Calculated properties

formula & space group & method & result \\
\hline
YCoC2 & Cc & r2SCAN meta-GGA & volume 12 Å³/atom \\
Er2Cu2O5 & Pna21 & r²SCAN+U & nearest neighbours (Cu–O) 1.93 Å; nearest neighbours (Er–O) 2.19 Å \\
K3Os(SO2)(CN)4·H2O & P-1, No. 2 & HSE06 hybrid DFT & computed least direct gap 3.45 eV; computed band gap with spin-orbit coupling 3.35 eV; computed least direct gap with spin-orbit coupling 3.35 eV \\
potassium zinc arsenide (K2Zn5As4) & Cmcm, No. 63 & r2SCAN meta-GGA & electrons per atom (filled shells, As 4p) 4.7; band centre from the valence band top (filled shells, As 4p) -2.64 eV \\